DFT results

formula; space group; system; method; remark; result
Si(100)-(2×1), with one H on each dimer atom; -; reaction Si-H* + SiCl4 → Si-Cl* + SiHCl3, 1.18 nm² cell, gas at 10 Pa; transition-state theory on r2SCAN+rVV10; this method missed its lab check on sticking probabilities; "Arrhenius E_a of the reaction from the adsorbed state at 250 °C 1.64 eV; log10 of the pre-exponential factor for the reaction from the adsorbed state in s⁻¹ at 250 °C 12.0; base-10 logarithm of the unimolecular rate constant from the adsorbed state in s⁻¹ at 250 °C -3.8; log10 of the backward rate constant (s⁻¹) at 250 °C -4.6; log10 of the reaction probability at 250 °C -17.7"
bond scission in SiH2N(CH3)2* to give N(CH3)2* and SiH2* on ZrSi2(021) with Si termination (axis convention c < a < b); -; -; rev-vdW-DF2; -; "d(N–Si) at the transition state for the bond being cleaved 2.77 Å; modulus of the imaginary harmonic frequency of the transition structure on a rigid slab 86 cm^-1; total net Bader charge of the adsorbed species in the TS geometry -0.95 e; ZPE correction to E_a,fwd -0.03 eV"
clean TiN(100) vs. a-Al2O3 with 7.2 OH/nm²; -; "initial uptake of bis(tert-butylimido)bis(dimethylamido)molybdenum after the inhibitor pyridine (100 Pa; a full layer wherever it stays), precursor at 10 Pa"; transition-state theory on optB88-vdW//r2SCAN+rVV10 (no better than guessing on published processes); "r2SCAN+rVV10 missed its lab check on sticking probabilities; first steps on ideal surfaces, not a film's selectivity; one patch of a glass that a learned potential made; the slab has a lower form; this approach missed its lab check on selectivity; uptake on TiN(100) may be too low"; "base-10 logarithm of the TiN(100)-to-Al2O3 uptake rate ratio at 150 °C -50.0; base-10 logarithm of the TiN(100)-to-Al2O3 uptake rate ratio at 250 °C -42.6; base-10 logarithm of the TiN(100)-to-Al2O3 uptake rate ratio at 350 °C -37.3"
OH-terminated m-HfO2(-111) (terminal OH: 2.3 nm⁻², bridging OH: 2.3 nm⁻²); -; "C atom (in C2H5S; bonded to 3 H and C) of the adsorbed product of the step OH* + EtSH → SEt* + H2O, coverage 0.76 per nm²"; r2SCAN ΔSCF on r2SCAN+rVV10 geometries; "its lab check passed, but had no case like this; the product may have lower forms"; E_B(C 1s) (adsorbate-free surface E_vac = 0, calibrated to one experimental line) 289.66 eV
LaTe3 (lanthanum tritelluride); Cmcm, orthorhombic; r2SCAN structure, axes a < c < b; HSE06 + Boltzmann transport with a constant mean free path; "the same calculation in r2SCAN missed its lab check; without dispersion, so weakly bound layers or chains may lie too far apart; may not be converged; so anisotropic that a polycrystal's value can lie far from the mean; numerically unsure, as it hardly conducts in one direction"; apparent Hall density at T = 295 K based on the magnitude of the average R_H 1.57 ×10²² cm⁻³
YSi (yttrium monosilicide); Cmcm, orthorhombic; Si_Y-V_Y pair; DFT (PBEsol); "the same calculation in r2SCAN missed its lab check on diffusion in compounds; a lower path may exist"; "migration barrier along c 1.60 eV; activation energy for diffusion along c (formation + migration), stoichiometric crystal at 300 °C 6.09 eV; migration barrier along the c axis relative to the lowest metastable state on the path 1.44 eV"
clean AlN(10-10); -; "surface N atom (bonded to 3 Al, and to Mo of the adsorbate; 0.1 Å above the adsorbate-free surface's top heavy atom) beside reacted MoO2Cl2 (split into ClMoO2 (on Al and N) and Cl (on Al)), coverage 1.08 per nm²"; r2SCAN ΔSCF on r2SCAN+rVV10 geometries; "its lab check passed, but had no case like this; other products may be lower"; "E_B(N 1s) (adsorbate-free surface E_vac = 0, calibrated to one experimental line) 401.08 eV; N 1s BE shift from the substrate signal -0.03 eV; N 1s core-level shift excluding final-state screening, relative to the same line of the substrate 0.23 eV; final-state (screening) contribution to the N 1s binding energy shift from the substrate line -0.26 eV"
bare Mo(110); -; C atom (bonded to 3 H and C) of intact adsorbed BuSH, coverage 0.89 per nm²; r2SCAN on r2SCAN+rVV10 geometries; at best metastable, as a reacted form is lower; ground-state partial charge on C from Bader analysis 0.04 e
InGaZnO4 (IGZO); P2/m, monoclinic; O-site N complexed with In-site Sn (NO–SnIn), with its cations ordered, in its lowest form at each charge; hybrid DFT (HSE06); "the pair may not be bound; the supercell may bias an open shell's anisotropy; not checked against measurements"; "(+1/0) charge transition level above the VBM at -1.5% hydrostatic volume change 0.921 eV; (+1/0) charge transition level above the VBM at +1.5% hydrostatic volume change 1.026 eV; CTL (+1/0) referenced to the valence band edge, -2% in-plane biaxial strain on (001) 1.060 eV; CTL (+1/0) referenced to the valence band edge, +2% in-plane biaxial strain on (001) 0.862 eV; (+1/0) charge transition level above the VBM at -1% strain under uniaxial stress along [100] 0.975 eV; (+1/0) charge transition level above the VBM at +1% strain under uniaxial stress along [100] 0.974 eV"
the gas-phase dissociative ionization e⁻ + Ta(O)Me3 → TaMe3⁺ + O + 2 e⁻; -; -; PBE0-D3(BJ)//ωB97X-D3(BJ); not checked against measurements; thermochemical threshold E_th(0 K) 14.58 eV
Be + Ag system (two neutral atoms in free space); -; lowest electronic state found, classical scattering by the repulsive part of the potential, by centre-of-mass energy; scalar-relativistic r2SCAN; not checked against measurements; "MTCS at 100 eV 2.27 Å²; MTCS at 300 eV 1.26 Å²; MTCS at 1000 eV 0.555 Å²; MTCS at 3000 eV 0.233 Å²"
bare Cu(111) surface; -; "reaction Ru(EtCp)2 → Ru(EtCp)* + EtCp* (Ru(EtCp)2 = bis(ethylcyclopentadienyl)ruthenium) at a full inhibitor layer of trichloro(propyl)silane (bound by Si(nPr)Cl3 → SiC3H7Cl2* + Cl*; 2.0 per nm²), less one molecule per cell,, 1.48 nm² cell, gas at 10 Pa"; transition-state theory on optB88-vdW//r2SCAN+rVV10; "not checked against measurements; an unconfirmed saddle; the inhibitors move aside, over an unknown barrier; with estimated vibrations"; base-10 logarithm of the unimolecular rate constant from the adsorbed state in s⁻¹ at 250 °C 3.0
dissociative attachment process e + C2H3 → H + CH2C⁻ in the gas phase; -; parent molecule: vinyl radical; ωB97M-V//ωB97X-D3(BJ); not checked against measurements; thermochemical threshold E_th(0 K) 2.82 eV
HfSi; Pnma; Hf on Si's site paired with one Si vacancy; r2SCAN + transition-state theory with r2SCAN vibrations; "this method missed its lab check on diffusion in compounds; uses lower magnetic states in which it wasn't relaxed"; log₁₀ of the defect's own diffusivity parallel to b (cm²/s, not multiplied by defect concentration) at 300 °C -20.1
β-silicon nitride; -; Si-site Mg (MgSi), charge -2, no free-carrier scattering, 1e20 defects/cm³, averaged over directions; r2SCAN + T-matrix and Boltzmann transport; "this method missed its lab check on dopants that give free carriers; this method makes the pure crystal's conductivity far too high"; lattice thermal conductivity κ_L at 300 K in the mass-only approximation for defect scattering 203 W/(m·K)
c-boron nitride; -; B-site Ta (TaB), charge +2; DFT (r2SCAN); -; on-site IFC of Ta (isotropic) 53.1 eV/Å²
Hf0.75Zr0.25O2 with the monoclinic P21/c structure, La acceptors on 6.25% of the cation sublattice, O-site vacancies (1.56%) providing charge compensation; -; stress-free, one quasi-random Hf23Zr7La2O63 cell; hybrid DFT (HSE06); not checked against measurements; "smallest pseudocubic lattice constant 5.159 Å; second-longest pseudocubic lattice parameter 5.222 Å; largest of the three pseudocubic cell lengths 5.329 Å"
oxygen vacancy (V_O) close to the interface between amorphous Al2O3 and amorphous InGaZnO4; -; 6.6 Å into the amorphous InGaZnO4 from interface 2, total charge +2, reaction: H in the O vacancy + H on a nearby anion → the vacancy + H2; r2SCAN + transition-state theory with a kT/h prefactor; "one path at one site in one model; not checked against measurements"; "log10 of the reverse-reaction rate per second with zero-point vibrational energy correction, 125 °C 7.1; log10 of the reverse-reaction rate per second with zero-point vibrational energy correction, 400 °C 9.7"
bixbyite indium oxide; -; O-site Cl (ClO), charge +1, no free-carrier scattering, 1e20 defects/cm³; r2SCAN + T-matrix and Boltzmann transport; "this method missed its lab check on dopants that give free carriers; the defect's scattering is probably a little low"; "mean phonon-defect scattering rate at 0.5 THz (force-constant perturbation only) 0.018 ns⁻¹; mean phonon-defect scattering rate at 1 THz (force-constant perturbation only) 0.30 ns⁻¹; mean phonon-defect scattering rate at 1.5 THz (force-constant perturbation only) 1.9 ns⁻¹; mean phonon-defect scattering rate at 2 THz (force-constant perturbation only) 11 ns⁻¹; mean phonon-defect scattering rate at 3 THz (force-constant perturbation only) 47 ns⁻¹; mean phonon-defect scattering rate at 4 THz (force-constant perturbation only) 42 ns⁻¹"
wurtzite GaN with Zn on 16.7% of the cation sites and Si on 16.7% of the cation sites; -; (0001) film at -2% biaxial strain, one quasi-random Ga32Zn8Si8N48 cell; DFT (PBEsol); not checked against measurements; thickness-mode electromechanical coupling coefficient kt² 0.6 %
GaAs (gallium arsenide); F-43m, cubic; shear displacement of 1/2[1-10] across the (111) slip plane, in the shuffle set, under 3% compressive strain along the plane's normal, counting the work against that constant stress; HSE06 on r2SCAN geometries; not checked against measurements; unstable stacking fault energy γ_usf with in-plane relaxation also allowed 1219 mJ/m²
gas-phase reaction Mo(CF3)Cl5 → MoCl5 + CF3; -; -; ωB97M(2)//PBE0-D3(BJ); -; enthalpy of bond dissociation at 298 K 50.9 kJ/mol
intermediate in the aqueous cleavage of the Si-Si bond of SiH(SiH3)2-SiH3 (a cluster model of silicon) by two HF; -; "3 further explicit waters, etchant at 1 mol/L, its parts already together, associative path; at this point: adduct"; B3LYP-D4/C-PCM; -; "Si–Si distance to the leaving group 2.344 Å; length of the new Si-F bond 1.777 Å; ∠(new ligand–central atom–leaving group) 95 deg"
attack of OH⁻, accompanied by N(CH3)4⁺, that cleaves the Si–O bond of Si(OH)2F-OSi(OH)3 (a molecular model of SiO2) in water; -; 3 further explicit waters, etchant at 1 mol/L, its parts already together, associative path; ωB97M-V/C-PCM//B3LYP-D4; "this method missed its lab check; the change with temperature is unreliable"; lg(k/s⁻¹) per bond from Eyring theory at 80 °C and c(preassociated etchant) = 1 mol/L 5.7